Simulation summary

Task: estimate the HISS result for interstitial H near the SiO₂/Si(110) interface (depth 3.4 Å in Si (interface 2), bonded to 2 Si in charge state +1 and to 1 Si in charge state -1) (remark: one site in one model; shallow levels aren't counted; its depth differs with its charge).
Answer: stable charge with the Fermi level at the VBM of Si 1 e and stable charge with the Fermi level at the CBM of Si -1 e

Q: What does TASK give for interstitial H near the HfO₂/Si(001) interface (7.9 Å into the Si from interface 2, the lower (001) face of Si against HfO2, bonded to 2 Si at charge +1, bonded to 1 Si at charge -1) (remark: one site in one model; shallow levels aren't counted; its depth differs with its charge)?
A: The stable charge with the Fermi level at the VBM of Si is 1 e and the stable charge with the Fermi level at the CBM of Si is -1 e.

Q: What does HISS give for a Si dangling bond (two Si and one O back bonds) near the interface of La-doped HfO₂/SiO₂/Si(001) (distance from interface 4 0.4 Å, within Si, underside (001) face adjoining SiO₂) (remark: one site in one model; shallow levels aren't counted)?
A: The stable charge with the Fermi level at the VBM of Si is 1 e and the stable charge with the Fermi level at the CBM of Si is 0.00 e.

Task: estimate the r2SCAN meta-GGA result for an N vacancy near the interface of Si3N4 on Si(001) (3.7 Å into the amorphous Si3N4 from interface 1, at a site bonded to 3 Si) (remark: one site in one model; shallow levels aren't counted).
Answer: stable charge with the Fermi level at the VBM of Si 1 e and stable charge with the Fermi level at the CBM of Si -1 e

Q: What does HISS give for an O vacancy near the interface of Hf₀.₅Zr₀.₅O₂/SiO₂ on Si(001) (1.7 Å into the amorphous SiO2 from interface 3, the second interface of SiO2 with Hf0.5Zr0.5O2, at a site bonded to 2 Si) (remark: one site in one model; shallow levels aren't counted)?
A: The stable charge with the Fermi level at the VBM of Si is 2 e and the stable charge with the Fermi level at the CBM of Si is 0.00 e.

Task: estimate the HSE06 hybrid DFT result for an N vacancy near the interface of Si4O5N2 on Si(001) (4.1 Å into the amorphous Si4O5N2 from interface 1, at a site bonded to 3 Si) (remark: one site in one model; shallow levels aren't counted; the defect moves or rebonds away from this site; includes a wider rearrangement of the stack).
Answer: stable charge with the Fermi level at the VBM of Si 1 e and stable charge with the Fermi level at the CBM of Si -1 e

Task: estimate the HSE06 hybrid DFT result for silicon dangling bond with two Si neighbors and one O neighbor, near the interface of an Al₂O₃/SiO₂ bilayer on Si(001) (0.6 Å deep in Si, interface 1, top SiO₂/Si(001) interface) (remark: one site in one model; shallow levels aren't counted).
Answer: stable charge with the Fermi level at the VBM of Si 1 e and stable charge with the Fermi level at the CBM of Si 0.00 e

Task: estimate the TASK result for Si dangling bond back-bonded to two Si and one O near the Al₂O₃/Si(001) interface (0.6 Å deep in Si, interface 1, top Al₂O₃/Si(001) interface) (remark: one site in one model; shallow levels aren't counted).
Answer: stable charge with the Fermi level at the VBM of Si 1 e and stable charge with the Fermi level at the CBM of Si -1 e